Computed values

We ran PBE on orthorhombic TaWN2(100) (Imm2) (7.3-Å-thick slab) and found that its γ_surf is 2.29 J/m2.

We ran PET-OMat-S+D3(BJ) (machine-learned potential) on CuPt-ordered InGaSb2(11-20) (R3m) (4.5-Å-thick slab) and found that its γ_surf is 0.50 J/m2.